Computed values

crystal & system & theory & remark & energy relative to 0.875 rock-salt BaO + 0.125 rock-salt CaO [meV per formula unit] \\
\hline
rs-BaO (16-f.u. supercell, 2 Ba replaced with Ca) & one quasi-random realization, no residual stress & DFT (LDA) & not checked against measurements & 84.4 \\